Relaxed structures from a DFT study of the reaction AlH3(N(CH3)3)* → AlH2(N(CH3)3)* + H* on Al/Sc-terminated Al3Sc(111) precovered with 2.5 (MeCp) per nm²

They can include metastable forms and reference structures, such as a clean host or a free molecule. Learned potentials proposed many of the starting structures, and made any amorphous part.

A slab (Al84C30H35Sc28), relaxed in rev-vdW-DF2 with the first 56 atoms held:
177
Lattice="15.3199 0 0 -7.66 13.2674 0 0 0 27.5" pbc="T T F"
Sc 0 0 6
Al 7.66 0 6
Al 2.736 0.948 6
Al 10.396 0.948 6
Sc 5.471 1.895 6
Al 13.131 1.895 6
Al 0.547 2.843 6
Al 8.207 2.843 6
Al 3.283 3.791 6
Sc 10.943 3.791 6
Al -1.641 4.738 6
Al 6.019 4.738 6
Sc 1.094 5.686 6
Al 8.754 5.686 6
Al -3.83 6.634 6
Al 3.83 6.634 6
Al -1.094 7.581 6
Sc 6.566 7.581 6
Al 1.641 8.529 6
Al 9.301 8.529 6
Sc -3.283 9.477 6
Al 4.377 9.477 6
Al -0.547 10.424 6
Al 7.113 10.424 6
Al -5.471 11.372 6
Sc 2.189 11.372 6
Al -2.736 12.32 6
Al 4.924 12.32 6
Al 6.019 0.316 8.364
Al 13.678 0.316 8.364
Al 1.094 1.264 8.364
Sc 8.754 1.264 8.364
Al 3.83 2.211 8.364
Al 11.49 2.211 8.364
Sc -1.094 3.159 8.364
Al 6.566 3.159 8.364
Al 1.641 4.107 8.364
Al 9.301 4.107 8.364
Sc 4.377 5.054 8.364
Al 12.037 5.054 8.364
Al -0.547 6.002 8.364
Al 7.113 6.002 8.364
Al 2.189 6.95 8.364
Sc 9.848 6.95 8.364
Al -2.736 7.897 8.364
Al 4.924 7.897 8.364
Sc 0 8.845 8.364
Al 7.66 8.845 8.364
Al -4.924 9.793 8.364
Al 2.736 9.793 8.364
Al -2.189 10.74 8.364
Sc 5.471 10.74 8.364
Al 0.547 11.688 8.364
Al 8.207 11.688 8.364
Sc -4.377 12.636 8.364
Al 3.283 12.636 8.364
Sc 12.02 0.638 10.736
Al -0.571 1.592 10.725
Sc 2.163 2.529 10.704
Al 12.61 3.464 10.74
Sc 7.679 4.447 10.69
Al 10.396 5.411 10.736
Sc -2.187 6.32 10.709
Sc 3.297 8.197 10.707
Sc 8.767 10.135 10.727
Sc -1.083 11.996 10.697
Al 4.392 0.678 10.82
Al 7.081 1.613 10.808
Al 9.801 2.505 10.755
Al 4.931 3.447 10.763
Al 0.004 4.436 10.828
Al 2.724 5.346 10.825
Al 5.484 6.301 10.845
Al 0.556 7.255 10.83
Al 8.203 7.283 10.813
Al -4.362 8.233 10.819
Al -1.659 9.16 10.804
Al 6.028 9.151 10.823
Al 1.132 10.118 10.815
Al 3.828 11.061 10.825
Al 6.529 11.97 10.752
Al -5.954 12.965 10.76
Al -3.804 11.073 10.858
Al 1.623 12.961 10.861
Sc -0.002 0.002 13.018
Sc 10.931 3.794 13.026
Al -0.506 10.364 13.008
Al 7.537 0.157 13.114
Al 10.329 1.06 13.137
Al 0.459 2.752 13.075
Al 3.418 3.704 13.102
Al 5.978 4.558 13.07
Al -1.721 4.669 13.111
Al 8.858 5.677 13.077
Al 3.818 6.532 13.079
Al -1.057 7.631 13.106
Al 1.618 8.51 13.119
Al 9.337 8.478 13.074
Al 4.414 9.522 13.117
Al -5.472 11.498 13.138
Al 4.998 12.294 13.138
Al -2.728 12.505 13.113
Al 8.172 2.855 13.235
Al 11.463 6.608 13.163
Al 7.088 10.475 13.152
Al 2.744 0.969 13.281
Al 13.126 1.907 13.252
Sc 6.583 7.542 13.55
Sc 1.057 5.595 13.618
Sc -3.289 9.521 13.624
Sc 2.197 11.443 13.585
Sc 5.46 1.905 14.411
H 7.35 5.117 15.533
H 0.957 2.943 15.562
C 0.95 4.034 15.591
C 7.017 6.152 15.584
H -0.215 11.733 15.629
H -1.237 4.495 15.709
C -0.21 4.856 15.692
H 4.789 5.97 15.682
C 5.673 6.599 15.682
C 7.864 7.286 15.747
C -2.663 10.716 15.733
H -2.1 11.644 15.721
C 0.866 11.684 15.67
C 1.754 12.795 15.721
H 9.123 0.575 15.752
C 2.085 4.863 15.826
H -2.53 6.439 15.799
H 8.945 7.225 15.818
H 2.893 7.936 15.827
H 8.255 10.258 15.797
C 1.633 10.503 15.824
C -4.08 10.627 15.75
H -4.776 11.463 15.766
H 11.916 0.853 15.871
H 3.11 4.519 15.922
C 5.703 8.001 15.891
C -4.415 9.259 15.911
C -2.137 9.404 15.887
H 1.236 9.496 15.883
C 3.075 12.305 15.92
C 0.223 6.178 15.976
C 7.052 8.437 15.954
C -3.224 8.494 16.014
H -1.082 9.159 15.997
C 2.992 10.885 15.954
H 8.522 2.916 16.114
C 1.638 6.183 16.088
H 4.845 8.633 16.082
H 9.906 8.872 16.061
H 5.21 12.636 16.103
H -0.419 7.027 16.191
H 3.833 10.229 16.16
C 4.253 13.125 16.344
H 11.151 6.605 16.438
C -3.167 7.059 16.446
C 7.47 9.801 16.418
H 6.612 10.49 16.407
C 4.72 0.857 16.523
C 4.207 2.174 16.519
H 3.154 2.438 16.489
H -3.534 13.216 16.496
C 6.134 0.94 16.63
C 5.307 3.069 16.623
C 2.471 7.304 16.623
H 6.821 0.105 16.737
C 6.505 2.308 16.712
H 5.255 4.151 16.709
C 7.88 2.835 17.009
H 3.309 6.913 17.218
H 1.873 7.949 17.283
H 11.882 0.012 17.437
H 7.825 3.835 17.463
H -2.773 6.982 17.474
H 7.85 9.755 17.453
H 8.398 2.173 17.721
